Computed values

| crystal | system | method | remark | ¹⁷O C_Q [MHz] |
|---|---|---|---|---|
| InGaZnO4 (amorphous) | O atom (bonded to 2 In, 1 Ga and 1 Zn; 3.33 Å from the defect) at interstitial H (charge -1; as H on metal; nearest metals Zn at 1.6 Å, Zn at 1.8 Å, In at 2.7 Å, In at 2.7 Å and Zn at 3.2 Å) | HSE06 on r²SCAN geometries | such values missed their lab check; a learned potential made the glass; usually not the lowest form at this charge; includes a lasting rearrangement of the glass | 2.09 |